gaseous SF2⁺, doublet, cation of: sulfur difluoride | ωB97X-D3(BJ) | sulfur–fluorine distance (centre to ligand) 1.508 Å | F–S–F angle 102 degrees
amorphous Si3N4 surface with 4.3 NH2 nm⁻² and 4.3 NH nm⁻², chlorotrimethylsilane adsorbed, surface cell area 1.16 nm², p = 10 Pa | transition-state theory on HSE06-D3(BJ)//r2SCAN+rVV10 (remark: not checked against measurements; one patch of a glass that a learned potential made; the slab has a lower form) | base-10 logarithm of the equilibrium fractional coverage of the intact adsorbate at 250 °C, without reactions -6.4
a-Si2N2O with NH2, OH and NH surface densities of 1.7, 3.4 and 3.4 nm⁻², reaction O-H* + SiMe3(NMe2) → O-SiMe3* + HNMe2 (SiMe3(NMe2) = (dimethylamino)trimethylsilane), simulation cell cross-section 1.18 nm² | ωB97M-V//r2SCAN+rVV10 with a CCSD(T) cluster correction (remark: r2SCAN+rVV10 missed its lab check on barriers; its edge-sharing tetrahedra may be unusually reactive; one patch of a glass that a learned potential made; the slab has a lower form) | saddle-point energy relative to the isolated reactants -0.29 eV
diamond (C), Ti_C defect, charge 0, atom: C with 3 C at 1.53 Å and 1 Ti at 2.06 Å, 2.1 Å from the defect | HSE06 ΔSCF on r2SCAN geometries (remark: such values missed their lab check) | change in carbon 1s binding energy from its perfect-crystal value -2.04 eV
monoclinic HfO2, H_i–Sr_Hf center, total spin moment of 0 μB in the +1 charge state and 1 μB in the 0 charge state | HISS (remark: one charge is never the lowest (negative U); such values missed their lab check) | vertical transition energy for radiative electron capture, initial charge state +1 0.30 eV
organosilicate glass (SiCOH) with CH3/Si = 2/3 (Si27C18O45H54 model), one CO molecule, at rest in the lowest-energy site of one cell, centered 2.51 Å from the nearest atom of the pristine glass, shortest contact O–H 2.55 Å | r2SCAN+rVV10 (remark: the glass is a bond-switching model) | largest harmonic wavenumber of the guest species with the host immobilized 2180 cm-1 | 2nd largest harmonic wavenumber of the guest species with the host immobilized 110 cm-1 | ω_harm of the guest (3rd highest mode, fixed host) 110 cm-1 | 4th highest harmonic vibrational wavenumber of the guest in the rigid glass 100 cm-1 | 5th highest harmonic vibrational wavenumber of the guest in the rigid glass 90 cm-1 | 6th highest harmonic vibrational wavenumber of the guest in the rigid glass 60 cm-1
pristine Ru(0001), ordered monolayer of the phosphonic acid C6H7O3P (R-PO(OH)2 → RPO3H* + ½ H2, R = phenyl), coverage 3.97 molecules nm⁻², 2 per surface cell | rev-vdW-DF2 (remark: not checked against measurements) | ΔE_rxn per molecule (vs uncoated surface + gas, negative if favourable) -2.44 eV | areal reaction energy ΔE/A (uncoated surface and gas as reference, ΔE < 0 favorable) -9.7 eV/nm² | Φ_bare 5.34 eV
a free-standing (111) film of 5 cation layers cut from monoclinic (P21/c) Hf0.5Zr0.5O2, Hf and Zr in alternate planes, with 2 H2O taken up on each face per 49 Å² cell | r2SCAN+rVV10 (remark: not checked against measurements; sensitive to the arrangement of H) | distance between cation planes 1 and 2, counting from the side with the higher vacuum potential 2.835 Å | distance between cation planes 2 and 3, counting from the side with the higher vacuum potential 2.829 Å | distance between cation planes 3 and 4, counting from the side with the higher vacuum potential 2.830 Å | distance between cation planes 4 and 5, counting from the side with the higher vacuum potential 2.832 Å
clean RuAl(110) surface, Ge atom (in ClGe; bonded to Cl, and to 2 Ru of the surface) of reacted GeCl4 (split into ClGe (on Ru) and 3 × Cl (on Al and Ru)), adsorbate coverage of 1.00 per nm² | RPBE ΔSCF on r2SCAN+rVV10 geometries (remark: its lab check passed, but had no case like this; a 3p hole stands in for the 3d one; other products may be lower) | EB(Ge 3d5/2) (EF = 0, calibrated to one experimental line) 29.38 eV
the reaction CHCHCHCH* → CHCHCH* + CH* on Al-terminated θ-CuAl2(001) | harmonic transition-state theory on r2SCAN+rVV10//rev-vdW-DF2 (remark: the same calculation in rev-vdW-DF2 missed its lab check on barriers) | decadic logarithm of the forward rate coefficient in s⁻¹ at 200 °C 3.8 | decadic logarithm of the forward rate coefficient in s⁻¹ at 300 °C 5.4 | decadic logarithm of the forward rate coefficient in s⁻¹ at 400 °C 6.6 | common logarithm of the rate constant of the back reaction in s⁻¹ per site, at 300 °C and unit coverages -1.4
gas-phase dissociation Si(O)HMe⁺ → Si(O)Me⁺ + H | ωB97M-V//ωB97X-D3(BJ) (remark: not checked against measurements; the ion is at best metastable) | energy change on dissociation at 0 K 1.81 eV
Al2O3 on InGaZn4O7 (both amorphous), Zn atom (bonded to 4 O at 1.96 to 2.09 Å; 6.6 Å into the amorphous InGaZn4O7 from the interface) in a stack | r2SCAN ΔSCF on HSE06 geometries (remark: atoms' shifts narrowly missed their lab check; one small model of the interface) | Zn 2p binding energy shift relative to the average inside the amorphous InGaZn4O7 -0.03 eV
Cu2O(100) slab with 5.6 bridge-bonded OH per nm² (native Cu oxide model), tricarbonyl(trimethylenemethane)ruthenium adsorbed on a full inhibitor layer of acetylacetone (enol) (bound by Hacac + OH* → C5H7O2* + H2O; 2.8 per nm²), less one molecule per cell,, surface cell area 1.43 nm², p = 10 Pa | transition-state theory on optB88-vdW//r2SCAN+rVV10 (remark: not checked against measurements; with estimated vibrations) | base-10 logarithm of the equilibrium fractional coverage of the intact adsorbate at 250 °C, without reactions -6.7
short-circuited Mo(110)/Pca2_1-Hf0.5Zr0.5O2(001)/Mo(110) heterostructure, 8-cation-layer monodomain film, cation-ordered, sharp interfaces, bcc Mo electrodes strained to the film lattice, 1/2 excess F per terminal cation at the top interface, P referenced to cubic fluorite and directed toward the top electrode | r2SCAN+rVV10 (remark: not checked against measurements) | change in electron barrier height at the top interface relative to the stoichiometric interface 0.34 eV
Al7InN8 (space group No. 8), C_i defect, chemically ordered alloy | HSE06 (remark: a lower state may be missing; this method missed its lab check on levels) | zero-phonon line for electron capture in charge state +2 2.56 eV | lattice reorganization energy λ (e⁻ capture, initial q = +2) 1.52 eV | mean phonon energy ħω for electron capture at q = +2 115 meV | classical CC-diagram barrier to nonradiative electron trapping by a defect of charge +2 0.18 eV | PL band maximum ħω_max for radiative capture of a CBM electron in charge state +2 1.03 eV | luminescence band width at 300 K for capture of an electron by the defect with charge +2 1.00 eV
Si-C bond breaking in the Si(OH)2F-CH2SiH3 model cluster for SiC or SiCO (etchant: HF, solvent: water), direct mechanism with no adduct intermediate, 3 additional explicit waters, etchant concentration 1 mol/L | ωB97M-V/C-PCM//B3LYP-D4 (remark: this method missed its lab check) | Gibbs energy of activation at 25 °C taken as the largest increase from the reactants or any preceding minimum 162.7 kJ/mol | log₁₀(k_TST/s⁻¹) per bond (25 °C, [etchant] = 1 M) -15.7